Relaxed structures from a DFT study of these cases:
- a Si vacancy with added 2 H near the interface of Si4O5N2 on Si(001)
- a Si vacancy near the interface of Si4O5N2 on Si(001)

They can include metastable forms and reference structures, such as a clean host or a free molecule. Learned potentials proposed many of the starting structures, and made any amorphous part.

A periodic cell (H8N22O54Si153, charge -2), relaxed in r2SCAN:
237
Lattice="11.5491 0 0 0 11.5491 0 -0.5436 -0.5228 28.8671" pbc="T T T"
O 10.91 7.294 0.158
O 0.392 11.347 0.29
O 3.297 11.316 0.311
Si 10.297 11.417 0.499
Si 9.298 3.84 0.567
O 5.139 6.024 0.584
Si 4.565 7.536 0.647
Si 4.94 11.25 0.623
Si 2.193 3.559 0.654
Si 5.194 3.283 0.83
Si 9.467 7.449 1.005
Si 2.267 7.59 1.016
Si 1.842 11.349 1.115
Si 9.556 1.786 1.808
O 5.557 8.076 1.821
Si 5.465 5.239 2.035
Si 1.788 5.525 2.02
Si 9.547 9.58 1.963
Si 5.477 1.452 2.13
Si 1.834 1.824 2.226
Si 9.373 5.514 2.225
Si 5.529 9.663 2.286
Si 1.813 9.425 2.38
Si 7.574 1.716 3.258
Si 11.35 1.854 3.407
Si 7.382 5.605 3.412
Si 11.398 5.557 3.426
Si 7.609 9.651 3.393
Si 3.644 5.557 3.506
Si 11.334 9.455 3.517
Si 3.69 1.72 3.63
Si 3.684 9.563 3.741
Si 7.479 3.645 4.724
Si 7.492 7.607 4.708
Si 7.576 -0.065 4.822
Si 11.35 7.497 4.815
Si 11.358 11.448 4.787
Si 3.689 3.682 4.916
Si 11.372 3.698 4.852
Si 3.691 7.51 4.878
Si 3.635 11.445 5.056
Si 9.399 3.694 6.139
Si 9.402 7.529 6.139
Si 9.471 -0.103 6.197
Si 1.735 3.679 6.237
Si 5.633 3.67 6.219
Si 1.728 7.532 6.193
Si 5.634 7.553 6.19
Si 5.651 11.427 6.23
Si 1.662 11.433 6.263
Si 9.414 5.609 7.521
Si 1.702 9.472 7.547
Si 9.444 9.48 7.512
Si 1.711 1.783 7.622
Si 5.612 1.768 7.605
Si 9.447 1.806 7.564
Si 1.734 5.622 7.58
Si 5.637 5.623 7.561
Si 5.609 9.48 7.56
Si 3.664 1.751 8.938
Si 7.534 1.768 8.944
Si 3.683 5.638 8.928
Si 7.539 5.617 8.937
Si 11.336 5.622 8.916
Si 3.643 9.496 8.886
Si 7.538 9.49 8.91
Si 11.349 9.483 8.917
Si 11.345 1.781 8.964
Si -0.168 -0.152 10.319
Si 3.628 -0.169 10.305
Si 7.526 -0.15 10.316
Si -0.173 3.698 10.303
Si 3.672 3.682 10.275
Si 7.513 3.685 10.291
Si -0.172 7.566 10.265
Si 3.632 7.597 10.273
Si 7.549 7.566 10.26
Si 5.565 -0.136 11.642
Si 9.437 3.642 11.627
Si 9.468 7.61 11.631
Si 5.604 7.657 11.567
Si 9.456 -0.171 11.685
Si 1.767 3.66 11.668
Si 5.584 3.693 11.653
Si 1.709 7.638 11.679
Si 1.739 11.318 11.727
Si 9.476 5.617 12.852
Si 5.527 5.723 12.855
Si 5.535 1.761 13.038
Si 1.746 5.63 12.95
Si 5.675 9.527 13.033
Si 1.772 1.732 13.071
Si 9.449 1.748 13.057
Si 9.454 9.487 13.106
Si 1.957 9.461 13.167
H 4.359 9.422 13.729
Si 7.507 5.773 14.056
Si -0.212 5.44 14.259
Si 3.677 5.749 14.322
Si -0.09 9.424 14.336
Si -0.173 1.681 14.442
Si 7.479 1.711 14.371
Si 3.674 1.775 14.51
Si 7.54 9.631 14.517
Si 7.321 3.841 15.286
Si -0.122 7.383 15.518
Si 7.5 7.552 15.602
Si 3.781 -0.245 15.697
Si 3.591 3.839 15.715
H 3.689 8.873 15.664
Si -0.14 -0.268 15.816
Si -0.273 3.59 15.829
Si 3.713 7.411 16.027
Si 7.591 -0.009 16.065
Si 9.061 3.851 16.75
Si 5.613 4.425 16.797
Si 9.482 7.086 16.757
Si 1.844 0.198 16.964
H 1.683 1.691 17.046
Si 1.639 6.827 16.97
Si 5.774 6.759 16.98
Si 1.68 4.356 17.062
Si 5.494 0.006 17.267
Si 9.689 -0.044 17.446
N 9.288 5.426 17.411
O 8.303 2.771 17.811
O 5.347 10.147 18.211
O 1.318 7.815 18.264
O 6.033 3.95 18.357
N 9.762 7.635 18.411
O 10.237 1.113 18.528
N 5.665 1.342 18.483
O 6.293 6.94 18.538
O 9.471 10.244 18.465
Si 6.896 2.6 18.628
O 1.989 3.714 18.56
Si 9.702 6.01 18.937
Si 1.849 -0.045 19.31
Si 9.387 8.943 19.41
O 11.132 5.451 19.468
Si 4.421 9.951 19.539
O 3.403 8.674 19.556
N 3.552 -0.097 19.66
Si 1.796 8.38 19.687
Si 4.544 1.318 19.811
N 1.044 1.493 19.949
Si 7.149 7.059 19.896
Si 10.87 1.325 20.018
Si 1.923 3.037 20.029
N 7.803 8.665 20.021
N 1.179 10 20.041
O 7.402 2.344 20.146
N 8.497 5.923 20.133
N 3.482 2.531 20.594
O 1.359 7.111 20.711
O 7.55 -0.299 20.825
Si 0.453 5.707 20.817
O 10.368 9.033 20.763
O 5.403 9.693 20.809
O 10.604 0.009 20.92
O 10.148 2.506 20.887
O 1.327 4.299 20.984
H 6.173 6.839 20.966
Si 7.005 9.744 21.06
Si 7.04 1.19 21.248
Si -0.102 10.205 21.162
N 5.363 1.161 21.384
Si 9.022 5.639 21.729
N 10.753 5.865 22.037
H 2.883 0.537 22.115
Si 3.868 1.62 22.083
O 8.632 4.154 22.241
Si 9.256 2.666 22.251
O 8.005 1.645 22.471
O 8.111 6.679 22.583
O 7.305 9.264 22.603
O 0.536 10.372 22.668
Si 7.23 7.812 23.311
O 5.643 7.413 23.373
O 10.186 2.446 23.553
O 3.932 2.062 23.663
H 1.301 4.779 23.712
Si 10.959 6.159 23.717
O 10.791 7.746 24.07
Si 1.006 10.89 24.151
H 7.074 4.391 24.33
N 0.862 5.464 24.313
O 3.226 8.085 24.336
O 2.513 -0.07 24.383
O 9.658 5.532 24.481
O 0.056 0.553 24.636
Si 4.708 7.51 24.687
Si 3.576 1.045 24.917
Si 10.488 1.672 24.931
N 7.832 7.752 24.921
N 0.876 9.483 25.121
N 7.11 4.954 25.169
Si 8.384 6.091 25.316
Si 10.903 8.757 25.337
O 4.912 0.276 25.422
O 4.598 6.026 25.378
O 9.787 9.918 25.43
Si 2.194 8.503 25.539
O 9.207 0.927 25.593
N 5.375 8.622 25.818
O 10.997 2.787 25.976
Si 1.349 5.551 25.965
Si 7.056 8.834 26.031
N 7.269 10.557 26.021
O 3.027 1.948 26.146
Si 5.734 5.144 26.168
O 1.813 7.079 26.221
Si 8.898 11.022 26.237
O 2.478 4.472 26.395
O 2.957 9.386 26.646
Si 5.927 -0.079 26.653
O 10.88 7.918 26.717
N 5.096 3.672 26.793
N 8.865 6.162 26.944
Si 3.401 3.288 27.018
N 0.002 5.259 27.005
Si 4.449 9.104 27.169
O 6.487 1.299 27.303
Si -0.397 3.618 27.345
O 6.292 6.035 27.418
Si 10.455 6.514 27.423
O 7.447 8.385 27.551
O 9.223 11.017 27.829
Si 6.076 2.753 27.932
N 5.096 10.538 27.878
Si 7.623 6.8 27.951
O 0.726 2.836 28.192
O 4.363 7.883 28.208
O 9.889 3.598 28.319
O 7.434 3.447 28.467
H 1.205 7.312 28.528
N 3.189 2.99 28.731

A periodic cell (H8N22O54Si153, charge -2), relaxed in r2SCAN:
237
Lattice="11.5491 0 0 0 11.5491 0 -0.5436 -0.5228 28.8671" pbc="T T T"
O 10.914 7.29 0.155
O 0.398 11.345 0.289
O 3.304 11.315 0.313
Si 10.303 11.415 0.497
Si 9.302 3.838 0.561
O 5.144 6.022 0.584
Si 4.571 7.535 0.646
Si 4.947 11.248 0.622
Si 2.197 3.559 0.652
Si 5.196 3.282 0.824
Si 9.471 7.447 1.001
Si 2.272 7.589 1.014
Si 1.848 11.348 1.115
Si 9.562 1.785 1.805
O 5.562 8.072 1.822
Si 5.47 5.236 2.033
Si 1.793 5.525 2.018
Si 9.554 9.578 1.961
Si 5.484 1.453 2.127
Si 1.839 1.823 2.224
Si 9.38 5.512 2.22
Si 5.536 9.661 2.285
Si 1.818 9.423 2.379
Si 7.581 1.716 3.256
Si 11.356 1.853 3.404
Si 7.389 5.602 3.408
Si 11.404 5.556 3.422
Si 7.616 9.649 3.392
Si 3.649 5.556 3.503
Si 11.339 9.454 3.517
Si 3.696 1.718 3.627
Si 3.69 9.561 3.739
Si 7.487 3.645 4.724
Si 7.497 7.603 4.706
Si 7.581 -0.066 4.819
Si 11.38 3.697 4.849
Si 11.354 7.494 4.813
Si 11.361 11.448 4.787
Si 3.696 3.68 4.911
Si 3.697 7.508 4.875
Si 3.641 11.444 5.052
Si 9.411 3.695 6.139
Si 9.407 7.526 6.139
Si 9.474 -0.101 6.198
Si 1.744 3.678 6.234
Si 5.639 3.669 6.214
Si 1.733 7.528 6.19
Si 5.639 7.55 6.188
Si 5.656 11.426 6.227
Si 1.667 11.434 6.259
Si 9.415 5.607 7.525
Si 1.705 9.47 7.538
Si 9.44 9.478 7.508
Si 1.722 1.783 7.62
Si 5.621 1.769 7.599
Si 9.45 1.81 7.567
Si 1.742 5.62 7.579
Si 5.643 5.619 7.557
Si 5.615 9.478 7.555
Si 3.677 1.758 8.935
Si 7.537 1.779 8.945
Si 3.692 5.628 8.926
Si 7.539 5.613 8.942
Si 11.341 5.606 8.914
Si 3.646 9.494 8.876
Si 7.537 9.488 8.913
Si 11.351 9.483 8.905
Si 11.355 1.794 8.961
Si 11.345 7.56 10.244
Si 3.659 -0.168 10.291
Si -0.185 -0.149 10.302
Si 7.532 -0.144 10.303
Si -0.163 3.696 10.325
Si 3.684 3.68 10.288
Si 7.506 3.688 10.307
Si 3.654 7.593 10.259
Si 7.535 7.563 10.263
Si 5.585 -0.122 11.645
Si 9.436 3.641 11.633
Si 1.703 7.523 11.616
Si 5.6 7.643 11.59
Si 9.452 7.597 11.632
Si 9.452 -0.163 11.685
Si 1.745 -0.141 11.675
Si 1.785 3.661 11.689
Si 5.582 3.706 11.682
Si 9.466 5.611 12.862
Si 5.487 5.727 12.906
Si 1.778 5.607 13.009
Si 1.641 9.447 12.964
Si 5.721 9.539 13.021
Si 1.79 1.748 13.113
Si 9.449 1.748 13.065
Si 5.536 1.762 13.053
Si 9.421 9.484 13.09
H 2.804 9.363 13.88
H 4.514 9.502 13.872
Si 7.496 5.78 14.063
Si -0.22 5.434 14.261
Si 7.481 1.72 14.381
Si 3.671 5.834 14.436
Si -0.195 9.404 14.408
Si -0.178 1.691 14.451
Si 7.55 9.62 14.534
Si 3.697 1.757 14.554
Si 7.312 3.85 15.297
Si -0.098 7.349 15.552
Si 7.486 7.542 15.627
Si 3.592 3.846 15.722
Si 3.804 11.247 15.723
Si -0.139 -0.253 15.83
Si -0.263 3.597 15.846
Si 3.72 7.731 15.938
Si 7.597 -0.006 16.067
Si 9.06 3.851 16.749
Si 5.601 4.45 16.801
Si 9.482 7.083 16.761
Si 1.759 6.87 16.934
Si 1.86 0.167 16.968
H 1.72 1.664 17.016
Si 5.686 6.801 16.967
Si 1.699 4.388 17.073
Si 5.511 -0.007 17.288
N 9.285 5.424 17.411
Si 9.684 -0.044 17.456
O 8.3 2.768 17.807
O 1.346 7.8 18.257
O 5.382 10.153 18.253
O 6.034 3.967 18.359
N 9.764 7.632 18.414
O 10.234 1.112 18.533
N 5.656 1.353 18.476
O 6.274 6.952 18.52
O 9.469 10.24 18.466
Si 6.889 2.612 18.623
O 1.991 3.706 18.561
Si 9.698 6.006 18.937
Si 1.85 -0.053 19.315
Si 9.382 8.937 19.412
O 11.123 5.439 19.471
O 3.411 8.674 19.58
Si 4.427 9.949 19.561
N 3.553 -0.1 19.662
Si 1.803 8.371 19.68
Si 4.541 1.32 19.809
N 1.045 1.487 19.947
Si 7.131 7.058 19.877
Si 10.872 1.321 20.022
Si 1.921 3.035 20.029
N 7.796 8.662 20.019
N 1.177 9.992 20.037
O 7.399 2.344 20.14
N 8.486 5.923 20.127
N 3.479 2.53 20.596
O 1.354 7.107 20.709
O 7.551 -0.3 20.822
Si 0.449 5.704 20.812
O 10.362 9.03 20.766
O 5.402 9.695 20.839
O 10.607 0.004 20.922
O 10.149 2.501 20.889
O 1.323 4.295 20.985
H 6.164 6.836 20.956
Si 7.007 9.743 21.063
Si 7.04 1.19 21.242
Si -0.102 10.197 21.159
N 5.363 1.161 21.381
Si 9.015 5.639 21.72
N 10.748 5.864 22.033
H 2.885 0.534 22.119
Si 3.869 1.618 22.082
Si 9.254 2.666 22.249
O 8.63 4.153 22.236
O 8.003 1.645 22.467
O 8.109 6.674 22.585
O 7.32 9.265 22.606
O 0.54 10.364 22.665
Si 7.235 7.812 23.308
O 5.645 7.419 23.371
O 10.182 2.446 23.554
O 3.934 2.059 23.663
H 1.311 4.793 23.701
Si 10.957 6.158 23.71
O 10.788 7.745 24.067
Si 1.008 10.885 24.146
H 7.076 4.389 24.328
N 0.862 5.466 24.308
O 3.227 8.085 24.335
O 2.514 -0.074 24.384
O 9.662 5.53 24.483
O 0.055 0.547 24.626
Si 4.71 7.511 24.684
Si 3.577 1.042 24.915
Si 10.491 1.669 24.927
N 7.833 7.75 24.921
N 0.877 9.48 25.12
N 7.112 4.951 25.168
Si 8.386 6.089 25.313
Si 10.904 8.753 25.334
O 4.914 0.273 25.422
O 4.601 6.028 25.375
O 9.789 9.916 25.431
Si 2.195 8.5 25.539
O 9.211 0.926 25.596
N 5.377 8.622 25.818
O 11.009 2.78 25.972
Si 1.35 5.55 25.959
Si 7.059 8.833 26.03
N 7.272 10.556 26.021
O 3.03 1.945 26.146
Si 5.736 5.144 26.165
O 1.817 7.076 26.222
Si 8.901 11.02 26.236
O 2.479 4.47 26.39
O 2.958 9.383 26.648
Si 5.931 -0.08 26.651
O 10.882 7.914 26.714
N 5.098 3.672 26.79
N 8.866 6.159 26.943
Si 3.403 3.287 27.013
N 0.003 5.256 27
Si 4.451 9.103 27.168
O 6.491 1.298 27.3
Si -0.394 3.615 27.339
O 6.293 6.034 27.416
Si 10.457 6.511 27.418
O 7.449 8.384 27.551
O 9.227 11.014 27.83
Si 6.078 2.753 27.927
Si 7.625 6.799 27.948
N 5.099 10.538 27.877
O 0.725 2.836 28.194
O 4.369 7.885 28.21
O 9.887 3.591 28.307
O 7.433 3.447 28.469
H 1.209 7.313 28.526
N 3.191 2.99 28.727

A periodic cell (H8N22O54Si153, charge +1, net moment 1 μB), relaxed in r2SCAN:
237
Lattice="11.5491 0 0 0 11.5491 0 -0.5436 -0.5228 28.8671" pbc="T T T"
O 10.907 7.296 0.17
O 0.388 11.348 0.295
O 3.296 11.325 0.318
Si 10.293 11.419 0.486
Si 2.191 3.554 0.646
Si 9.291 3.846 0.566
O 5.14 6.021 0.586
Si 4.563 7.532 0.645
Si 4.939 11.25 0.615
Si 5.195 3.281 0.82
Si 9.458 7.447 1
Si 2.261 7.586 1.002
Si 1.838 11.349 1.11
Si 9.549 1.788 1.799
O 5.534 8.065 1.843
Si 9.538 9.581 1.948
Si 5.461 5.235 2.029
Si 1.778 5.524 2.01
Si 5.474 1.452 2.126
Si 1.825 1.825 2.224
Si 9.363 5.516 2.225
Si 5.52 9.659 2.277
Si 1.806 9.419 2.367
Si 7.57 1.716 3.245
Si 11.338 1.856 3.398
Si 7.373 5.607 3.406
Si 11.388 5.557 3.416
Si 7.603 9.652 3.375
Si 3.633 5.557 3.493
Si 11.324 9.456 3.499
Si 3.685 1.72 3.618
Si 3.674 9.565 3.729
Si 7.474 3.644 4.71
Si 7.48 7.611 4.688
Si 7.565 -0.066 4.802
Si 11.359 3.699 4.848
Si 11.339 7.498 4.796
Si 11.346 11.447 4.77
Si 3.68 3.682 4.899
Si 3.681 7.51 4.859
Si 3.624 11.445 5.041
Si 9.383 3.694 6.135
Si 9.387 7.53 6.116
Si 1.648 -0.113 6.241
Si 9.456 -0.105 6.177
Si 1.728 3.679 6.22
Si 5.627 3.668 6.195
Si 1.717 7.531 6.17
Si 5.624 7.552 6.167
Si 5.642 11.426 6.206
Si 5.63 5.62 7.53
Si 9.395 5.62 7.508
Si 1.685 9.473 7.515
Si 5.598 9.479 7.529
Si 9.426 9.476 7.487
Si 1.702 1.781 7.599
Si 5.606 1.767 7.577
Si 9.431 1.793 7.553
Si 1.726 5.624 7.558
Si 3.629 9.494 8.843
Si 3.661 1.764 8.903
Si 7.511 1.772 8.931
Si 11.336 1.791 8.937
Si 3.682 5.623 8.894
Si 7.514 5.616 8.925
Si 11.322 5.609 8.887
Si 7.514 9.487 8.892
Si 11.331 9.484 8.883
Si 3.625 -0.167 10.246
Si 3.624 7.593 10.216
Si 11.328 7.56 10.214
Si 7.528 -0.165 10.299
Si 11.341 -0.15 10.274
Si -0.185 3.697 10.287
Si 3.671 3.679 10.256
Si 7.513 3.686 10.275
Si 7.534 7.575 10.25
Si 1.723 -0.143 11.638
Si 5.523 -0.097 11.633
Si 9.431 3.645 11.614
Si 1.763 3.66 11.636
Si 5.587 3.7 11.624
Si 1.687 7.516 11.58
Si 5.549 7.625 11.575
Si 9.445 7.591 11.62
Si 9.442 -0.151 11.682
Si 9.479 5.608 12.85
Si 5.534 5.697 12.87
Si 1.683 9.44 12.917
Si 5.899 9.544 12.888
Si 5.566 1.79 13.032
Si 1.743 5.593 12.961
Si 1.741 1.753 13.058
Si 9.446 1.764 13.055
Si 9.444 9.485 13.057
H 2.943 9.36 13.715
Si 7.518 5.776 14.052
Si -0.215 5.431 14.261
Si 3.68 5.716 14.318
Si -0.183 1.703 14.444
Si 7.49 1.732 14.385
Si 3.67 1.84 14.44
Si -0.156 9.406 14.401
Si 7.558 9.632 14.57
H 3.986 10.28 15.164
Si 7.339 3.86 15.302
Si -0.114 7.355 15.539
Si 7.531 7.536 15.608
Si 3.603 3.837 15.746
Si -0.16 -0.248 15.807
Si -0.267 3.602 15.847
Si 3.792 0.01 15.902
Si 3.745 7.376 16.011
Si 7.638 0.018 16.081
Si 9.074 3.862 16.774
Si 5.63 4.431 16.815
Si 9.499 7.09 16.794
Si 1.759 0.155 17.049
H 1.711 1.655 17.043
Si 5.809 6.781 16.999
Si 1.663 6.869 16.985
Si 1.692 4.358 17.091
Si 5.612 -0.002 17.372
N 9.301 5.434 17.425
Si 9.713 -0.043 17.487
O 8.317 2.772 17.814
O 5.388 10.127 18.227
O 1.343 7.849 18.265
O 6.046 3.957 18.363
N 9.777 7.639 18.427
O 10.272 1.121 18.528
N 5.688 1.36 18.492
O 6.32 6.956 18.54
O 9.477 10.236 18.467
O 2.001 3.685 18.56
Si 6.923 2.619 18.66
Si 9.716 6.011 18.967
Si 1.862 -0.055 19.395
Si 9.395 8.941 19.44
O 11.154 5.455 19.468
N 3.58 -0.097 19.632
O 3.423 8.673 19.553
Si 4.442 9.942 19.566
Si 1.816 8.378 19.717
Si 4.559 1.326 19.838
Si 7.161 7.06 19.927
Si 10.882 1.325 20.045
N 1.061 1.483 19.97
N 7.81 8.669 20.034
Si 1.938 3.034 20.053
N 8.504 5.919 20.143
N 1.203 9.994 20.088
O 7.421 2.348 20.164
N 3.498 2.529 20.6
O 1.377 7.102 20.705
O 7.561 -0.294 20.819
Si 0.459 5.703 20.837
O 10.386 9.027 20.773
O 5.42 9.7 20.828
O 10.603 -0.007 20.906
O 10.157 2.506 20.892
O 1.336 4.294 20.981
H 6.156 6.834 20.964
Si 7.024 9.75 21.09
Si -0.098 10.201 21.203
Si 7.063 1.19 21.274
N 5.382 1.164 21.389
Si 9.028 5.642 21.754
N 10.761 5.868 22.043
H 2.912 0.529 22.111
Si 3.889 1.621 22.111
O 8.637 4.152 22.242
Si 9.275 2.672 22.273
O 8.029 1.642 22.487
O 8.109 6.7 22.564
O 7.327 9.276 22.621
O 0.529 10.395 22.693
Si 7.236 7.818 23.331
O 5.648 7.431 23.37
O 10.219 2.448 23.554
O 3.945 2.064 23.676
Si 10.969 6.163 23.733
H 1.217 4.682 23.774
O 10.81 7.748 24.079
Si 1.011 10.901 24.186
H 7.079 4.376 24.34
N 0.869 5.461 24.319
O 3.228 8.095 24.337
O 2.523 -0.066 24.379
O 9.649 5.536 24.463
O 0.072 0.568 24.669
Si 4.708 7.514 24.687
Si 3.581 1.043 24.935
Si 10.492 1.68 24.948
N 7.841 7.749 24.931
N 0.88 9.49 25.137
N 7.11 4.952 25.17
Si 8.386 6.084 25.325
Si 10.907 8.761 25.35
O 4.919 0.277 25.429
O 4.599 6.028 25.371
O 9.791 9.924 25.424
Si 2.2 8.507 25.545
O 9.202 0.932 25.582
N 5.38 8.619 25.823
O 10.976 2.81 25.984
Si 1.352 5.555 25.974
Si 7.061 8.833 26.041
N 7.272 10.555 26.023
O 3.023 1.947 26.154
Si 5.73 5.145 26.164
O 1.809 7.084 26.22
Si 8.899 11.026 26.228
O 2.478 4.474 26.403
Si 5.936 -0.078 26.657
O 10.874 7.924 26.729
O 2.962 9.385 26.657
N 5.095 3.672 26.793
Si 3.401 3.29 27.018
N 0.009 5.266 27.022
N 8.869 6.153 26.951
Si 4.456 9.103 27.171
O 6.496 1.298 27.308
Si -0.398 3.628 27.356
O 6.288 6.036 27.416
Si 10.457 6.518 27.432
O 7.453 8.384 27.56
O 9.226 11.028 27.823
Si 6.081 2.755 27.922
Si 7.62 6.795 27.947
N 5.101 10.54 27.883
O 0.723 2.827 28.19
O 4.375 7.892 28.223
O 9.901 3.613 28.348
O 7.433 3.454 28.467
H 1.197 7.315 28.517
N 3.188 2.989 28.734

A periodic cell (H8N22O54Si153, charge +1, net moment 1 μB), relaxed in r2SCAN:
237
Lattice="11.5491 0 0 0 11.5491 0 -0.5436 -0.5228 28.8671" pbc="T T T"
O 10.918 7.295 0.168
O 0.403 11.348 0.293
O 3.314 11.324 0.32
Si 10.308 11.417 0.486
Si 2.204 3.556 0.644
Si 9.302 3.845 0.566
O 5.158 6.023 0.588
Si 4.579 7.534 0.647
Si 4.956 11.251 0.617
Si 5.209 3.283 0.819
Si 9.47 7.447 1
Si 2.278 7.587 1
Si 1.853 11.349 1.109
Si 9.565 1.787 1.798
O 5.552 8.067 1.843
Si 9.556 9.581 1.949
Si 5.478 5.235 2.03
Si 1.796 5.525 2.006
Si 5.494 1.455 2.127
Si 1.844 1.824 2.219
Si 9.379 5.516 2.224
Si 5.539 9.662 2.278
Si 1.825 9.419 2.366
Si 7.592 1.717 3.249
Si 11.359 1.855 3.392
Si 7.393 5.605 3.41
Si 11.409 5.558 3.41
Si 7.623 9.652 3.377
Si 3.65 5.559 3.491
Si 11.344 9.454 3.498
Si 3.703 1.721 3.616
Si 3.692 9.565 3.729
Si 7.501 3.646 4.718
Si 7.502 7.611 4.691
Si 7.588 -0.067 4.805
Si 11.388 3.7 4.834
Si 11.36 7.496 4.793
Si 11.369 11.448 4.764
Si 3.702 3.683 4.897
Si 3.702 7.511 4.859
Si 3.646 11.447 5.039
Si 9.428 3.696 6.133
Si 9.414 7.528 6.117
Si 1.67 -0.113 6.237
Si 9.486 -0.105 6.173
Si 1.748 3.678 6.215
Si 5.648 3.668 6.196
Si 1.738 7.529 6.167
Si 5.645 7.552 6.168
Si 5.664 11.427 6.207
Si 9.458 1.795 7.548
Si 5.655 5.62 7.53
Si 9.425 5.62 7.511
Si 1.714 9.472 7.51
Si 5.628 9.48 7.531
Si 9.449 9.478 7.485
Si 1.727 1.782 7.596
Si 5.63 1.767 7.577
Si 1.749 5.622 7.556
Si 3.654 9.494 8.84
Si 3.682 1.763 8.901
Si 7.546 1.77 8.92
Si 11.367 1.793 8.938
Si 3.702 5.619 8.889
Si 7.548 5.609 8.916
Si 11.357 5.611 8.9
Si 7.551 9.488 8.89
Si 11.366 9.484 8.88
Si 3.678 -0.168 10.243
Si 3.685 7.59 10.209
Si 7.558 7.56 10.229
Si 11.347 7.581 10.235
Si 11.347 -0.161 10.28
Si 7.538 -0.148 10.283
Si -0.177 3.696 10.294
Si 3.688 3.678 10.256
Si 7.52 3.682 10.27
Si 5.621 7.623 11.545
Si 1.779 -0.111 11.642
Si 5.585 -0.132 11.618
Si 9.433 3.642 11.614
Si 1.773 3.661 11.63
Si 5.596 3.688 11.631
Si 1.761 7.494 11.595
Si 9.461 7.591 11.625
Si 9.451 -0.155 11.681
Si 9.473 5.605 12.848
Si 5.537 5.702 12.849
Si 1.454 9.456 12.799
Si 5.56 1.759 13.017
Si 1.746 5.576 12.982
Si 5.681 9.509 12.968
Si 1.736 1.772 13.075
Si 9.432 1.761 13.055
Si 9.41 9.486 13.064
H 4.386 9.387 13.7
Si 7.509 5.774 14.052
Si -0.227 5.424 14.261
Si 3.691 5.71 14.316
Si -0.201 1.706 14.441
Si 7.472 1.723 14.387
Si 3.671 1.832 14.442
Si -0.183 9.403 14.448
Si 7.514 9.624 14.53
H 3.735 10.261 15.241
Si 7.325 3.857 15.296
Si -0.135 7.336 15.553
Si 7.51 7.546 15.6
Si 3.592 3.832 15.747
Si -0.19 -0.226 15.821
Si 3.708 0.025 15.935
Si -0.283 3.599 15.851
Si 3.702 7.362 16.015
Si 7.6 -0.007 16.072
Si 9.052 3.856 16.774
Si 5.616 4.429 16.813
Si 9.465 7.083 16.797
Si 5.792 6.784 16.99
Si 1.639 6.853 17.004
Si 1.702 0.212 17.089
H 1.588 1.704 17.092
Si 1.675 4.349 17.097
Si 5.576 -0.015 17.365
N 9.283 5.426 17.428
Si 9.669 -0.042 17.495
O 8.297 2.76 17.81
O 5.358 10.12 18.23
O 1.322 7.846 18.275
O 6.032 3.952 18.359
N 9.757 7.634 18.428
O 10.249 1.114 18.537
N 5.66 1.352 18.484
O 6.302 6.954 18.534
O 9.46 10.229 18.47
O 1.979 3.681 18.568
Si 6.901 2.607 18.653
Si 9.701 6.005 18.968
Si 1.836 -0.051 19.417
Si 9.376 8.935 19.443
O 11.14 5.453 19.469
N 3.556 -0.101 19.641
O 3.402 8.668 19.564
Si 4.42 9.938 19.574
Si 1.796 8.377 19.726
Si 4.538 1.321 19.838
Si 7.142 7.053 19.923
N 1.036 1.485 19.997
N 7.79 8.663 20.035
Si 10.857 1.322 20.055
Si 1.919 3.032 20.064
N 8.488 5.914 20.144
N 1.182 9.992 20.098
O 7.399 2.339 20.157
N 3.481 2.526 20.602
O 1.36 7.1 20.714
O 7.545 -0.298 20.817
Si 0.444 5.702 20.84
O 10.366 9.021 20.777
O 5.403 9.697 20.832
O 10.579 -0.012 20.914
O 10.13 2.505 20.897
O 1.323 4.295 20.989
H 6.138 6.823 20.96
Si 7.008 9.746 21.091
Si -0.121 10.197 21.211
Si 7.045 1.186 21.272
N 5.364 1.158 21.386
Si 9.015 5.64 21.756
N 10.748 5.864 22.044
H 2.895 0.531 22.116
Si 3.875 1.619 22.112
O 8.619 4.152 22.249
Si 9.254 2.671 22.28
O 8.006 1.642 22.487
O 8.1 6.702 22.565
O 7.318 9.277 22.622
O 0.513 10.394 22.698
Si 7.232 7.82 23.334
O 5.645 7.43 23.372
O 10.202 2.444 23.557
O 3.941 2.062 23.677
Si 10.965 6.162 23.732
H 1.241 4.705 23.757
O 10.808 7.748 24.077
Si 1.007 10.902 24.188
H 7.081 4.379 24.34
N 0.867 5.462 24.316
O 3.23 8.098 24.339
O 2.52 -0.067 24.381
O 9.649 5.536 24.465
O 0.071 0.572 24.669
Si 4.708 7.516 24.69
Si 3.581 1.041 24.936
N 7.841 7.75 24.932
Si 10.489 1.681 24.95
N 0.881 9.49 25.138
N 7.111 4.954 25.17
Si 8.387 6.085 25.326
Si 10.908 8.76 25.348
O 4.92 0.275 25.426
O 4.6 6.03 25.374
O 9.793 9.924 25.422
Si 2.201 8.509 25.548
O 9.203 0.932 25.59
N 5.382 8.622 25.824
O 10.978 2.81 25.984
Si 1.357 5.555 25.97
Si 7.063 8.834 26.042
N 7.277 10.555 26.023
O 3.029 1.946 26.157
Si 5.734 5.148 26.165
O 1.815 7.083 26.22
Si 8.903 11.024 26.231
O 2.484 4.473 26.398
Si 5.941 -0.077 26.654
O 10.878 7.923 26.727
O 2.964 9.386 26.66
N 5.102 3.673 26.791
Si 3.408 3.291 27.017
N 0.014 5.266 27.017
N 8.873 6.154 26.952
Si 4.459 9.106 27.172
O 6.501 1.3 27.302
Si -0.388 3.629 27.355
O 6.294 6.037 27.416
Si 10.462 6.517 27.43
O 7.457 8.385 27.561
O 9.235 11.021 27.824
Si 6.09 2.757 27.919
Si 7.626 6.797 27.949
N 5.109 10.542 27.882
O 0.737 2.83 28.186
O 4.385 7.896 28.224
O 9.915 3.614 28.352
O 7.446 3.452 28.463
H 1.212 7.317 28.515
N 3.201 2.991 28.734
